Simulation summary

According to PBEsol on rescaled r2SCAN geometries, (111) cleavage with As replacing Ir atoms at the fracture plane in Ir in Fm-3m (arsenic sheet concentration 3.91/nm², equivalent to 1 in every 4 primitive planar cells, neutral supercell, split at an interlayer distance of 2.22 Å) (remark: not checked against measurements) has a change in the rigid work of separation per As atom (from the pure crystal's) of -1.42 eV, a peak traction (in rigid separation, estimated at r2SCAN's peak opening) of 35.9 GPa and a relative change in the peak traction (from the pure crystal's, estimated at r2SCAN's peak opening) of -19.8 %.